With r2SCAN, we obtain for Mn2Fe(CN)6 in P-31m a bulk modulus of 72 GPa.
Calculations on UB6O12 in Pc with r2SCAN yield a share of the equilibrium shape on its main form of face of 89 %.
Calculations on Mg2CdO3 in C2/m with r²SCAN+rVV10 yield a formation energy of -2.38 eV per atom.
With r²SCAN+rVV10, we obtain for Ba3ScRuSbO4 in P4/nmm a density of 6.33 g/cm³, a cohesive energy of 5.75 eV/atom and a states at Fermi level of 0.116 per eV per atom.
Calculations on ThRu2Si2 in I4/mmm with r2SCAN yield a volume of 17.2 Å³ per atom.
With r²SCAN+U+rVV10, we obtain for TiSiP2TeO12 in P-1 a magnetic moment of 0.00 μB per atom.
With r2SCAN, we obtain for the (11-20) surface of Sc3WRu4 in R-3m a work function of 4.15 eV.
With r2SCAN, we obtain for LuScAs2 in P6_3mc a density of 6.97 g/cm³, an energy above competing phases of 56 meV/atom, a cohesive energy of 5.11 eV/atom and a states at Fermi level of 0.10 per eV per atom.
Calculations on BaAgTeF in P4/nmm with r²SCAN+rVV10 yield a density of 6.65 g/cm³, an energy above competing phases of -57 meV/atom and a cohesive energy of 4.41 eV/atom.
With r2SCAN, we obtain for the Hf2OsTl(103) surface in P4/mmm a work function of 4.03 eV.
With r2SCAN, we obtain for WO3 (tungstia) in Pmn2_1 a density of 6.36 g/cm³, an energy above competing phases of 8 meV/atom and a cohesive energy of 6.43 eV/atom. Measurements on WO3 (P21/c) find a density of 7.16 g/cm³ (specific gravity) and a cohesive energy of 2439.8 kJ/mol (enthalpy of atomisation at 298.15 K).
With r²SCAN+rVV10, we obtain for HgSn15S16 in Cmc2_1 a shear modulus of 19 GPa and a Young's modulus of 48 GPa.
With r2SCAN, we obtain for BiFeCl4 in P4/nnc a density of 3.89 g/cm³, an energy above competing phases of 31 meV/atom and a cohesive energy of 3.05 eV/atom.
With r2SCAN, we obtain for the A15 Zr3Au(321) surface a surface energy of 1.91 J/m².
Calculations on CsCuTeS7 in P2_1 with r²SCAN+rVV10 yield a formation energy of -0.26 eV per atom.
Calculations on the (310) surface of Ca2Cu2Ga in Immm with PBEsol yield a work function of 3.27 eV.